## Au4ScCa (P4/mmm), Li incorporated on the Au sublattice (Li_Au) (next to 5 Au, 4 Ca and 1 Sc), 1 out of 16
PET-OMat-S (machine-learned potential) results
energy of substitution: 0.39 eV

## Zr2La2GeO9 (C2/m), S incorporated on the O sublattice (S_O) (site 7 of 7), 1 out of 18
DFT-HSE06 results
remark: doubtful: it includes the strain energy of another functional's geometry
energy of substitution: 2.89 eV

## PtCs2H4 (P42/mnm), Fe incorporated on the Pt sublattice (Fe_Pt), 1 out of 4
DFT-HSE06 results
remark: doubtful: it includes the strain energy of another functional's geometry
energy of substitution: 3.04 eV

## Ru3TiSc2Si3 (Cm), Sb incorporated on the Si sublattice (Sb_Si) (next to 3 Ru, 4 Sc and 2 Ti), 1 out of 9
DFT-r2SCAN results
energy of substitution: 0.96 eV

## orthorhombic zinc silicon nitride, Ni incorporated on the Zn sublattice (Ni_Zn), 1 out of 8
DFT-r2SCAN results
energy of substitution: 1.48 eV

## Zn2SiO4-V (Imma), Se substituting for O (site 1 of 4), 1 in 16
DFT-HSE06 results
energy of substitution: 5.69 eV

## SrBa2Cl6 (P-62m), Se incorporated on the Cl sublattice (Se_Cl) (12-fold site), 1 out of 36
DFT-PBEsol results
energy of substitution: 3.52 eV

## C11b AlCr2 (I4/mmm), Ni incorporated on the Cr sublattice (Ni_Cr), 1 out of 18
DFT-PBEsol results
energy of substitution: -0.39 eV

## SnTiBa2O6 (Fm-3m), Pb incorporated on the Ba sublattice (Pb_Ba), 1 out of 8
DFT-r2SCAN results
energy of substitution: 4.52 eV

## Mg3CrPt12 (P4/mmm), Zn substituting for Mg (site 1 of 2), 1 in 6
DFT-r2SCAN results
energy of substitution: 1.04 eV

## CoAuS2 (P2/c), Pb incorporated on the Au sublattice (Pb_Au), 1 out of 8
DFT-r2SCAN results
energy of substitution: 0.18 eV

## SnMn2CaO6 (R3), Mg incorporated on the Mn sublattice (Mg_Mn) (site 2 of 2), 1 out of 8
DFT-r2SCAN results
energy of substitution: -1.86 eV